compound & case & functional & remark & stable charge state at the VBM of 4H-SiC [e] & defect charge state with the Fermi level at the conduction band edge of 4H-SiC [e] \\
\hline
O in place of C close to the boundary between the SiO$_{2}$ film and the 4H-SiC(11$\bar{2}$0) substrate & interface 1, 2.5 Å inside the 4H-SiC & TASK & one site in one model; shallow levels aren't counted & 1 & 0.00 \\